HSE06 predicts that monoclinic NbBr₅ (niobium(V) bromide) (C2/m) has a theoretical band gap of 2.32 eV. As measured, NbBr5 (phase not stated) has a band gap of 2.0 eV.
r2SCAN predicts that cubic Gd₃GaBr₃ (Pm3̄m) has a total magnetic moment per atom of 0.00 Bohr magnetons per atom.
PBEsol gives cubic perovskite SrCrO3 (Pm-3m) an E_form of -2.51 eV atom⁻¹.
rev-vdW-DF2 gives orthorhombic TlInTeSe (Ima2) an E_form of -0.42 eV atom⁻¹.
r2SCAN predicts that cubic MnRhPdSb (F4̄3m) has a calculated density of 10.04 g cm⁻³, a decomposition energy (negative if stable) of 118 meV per atom, a cohesion energy of 4.24 eV atom⁻¹ and an electronic DOS g(E_F) of 0.54 per eV per atom.
r²SCAN+U predicts that monoclinic Ba₂CoTi₂O₇ (C2/c) has a highest magnetic moment on any atom of 2.49 μ_B, a magnetic polarization J of 0.00 T and an energy of the lowest non-ferromagnetic order relative to the ferromagnetic state of -9 meV per magnetic atom.
r²SCAN+rVV10 predicts that Y3RhTe4 (I-42d) has a theoretical smallest valence-to-conduction band separation at the same k-point of 0.57 eV.
PBE gives Ba2Mg17 (R-3m) an E_form of -0.07 eV atom⁻¹.
r²SCAN+rVV10 gives monoclinic Ba(OH)₂·H₂O (Cm) an E_form of -1.61 eV atom⁻¹. In experiments on Ba(OH)2(H2O) (phase not stated), the formation enthalpy is -298.4 kcal/mol (298 K).
r2SCAN gives triclinic Na₃Co(BO₃)₂ (P1̄) an E_form of -2.06 eV atom⁻¹.
r2SCAN predicts that alpha-titanium has a modulus of rigidity (G) of 54 GPa and a Young's modulus of 139 GPa. Measurements on it find a shear modulus of 44.8 GPa (polycrystal, annealed) and a Young's modulus of 107 GPa (α (hcp), 298 K).
r2SCAN gives monoclinic Y₂Mo₃Si₄ (P2₁/c) a total magnetic moment per atom of 0.00 Bohr magnetons per atom.
r²SCAN+rVV10 gives YBi2O4Cl (P4/mmm) a K_0 of 83 GPa.
PBE force theorem, mean field gives tetragonal CuMn₂InTe₄ (I4̄2m) (transition: Néel) a Néel temperature in the mean-field approximation (force theorem) of 482 K.
r²SCAN+rVV10 gives tetragonal Cu₂FeI₄ (I4̄2m) an E_form of -0.23 eV atom⁻¹.
PBE predicts that orthorhombic AgCuS (copper silver sulfide) (Pnma) has an E_form of -0.11 eV atom⁻¹.
PBE gives hexagonal Tb₂ReOs₃ (P6₃/mmc) (remark: 4f moments left out) a total magnetic moment per atom of 0.00 Bohr magnetons per atom.
r2SCAN predicts that orthorhombic CaCo₂BeB₂ (Cmmm) has a total magnetic moment per atom of 0.00 Bohr magnetons per atom.
r2SCAN predicts that tetragonal CsIr₂Ge₂ (I4/mmm) has a modulus of rigidity (G) of 27 GPa and a Young's modulus of 66 GPa.
HSE06 gives Ca2ThI6 (P-3m1) a theoretical band gap of 0.77 eV.
r2SCAN gives orthorhombic Rb₂K₅Br₇ (Immm) a theoretical band gap of 4.77 eV.
r2SCAN gives SOCl2·H2O (P21) a theoretical band gap of 3.70 eV.
HSE06 predicts that tetragonal PbBiO₂I (lead bismuth oxyiodide) (P4/mmm) has a total magnetic moment per atom of 0.00 Bohr magnetons per atom.
PBEsol predicts that tetragonal ordered In₀.₅Ga₀.₅Te (I4/mcm) has an E_form of -0.27 eV atom⁻¹.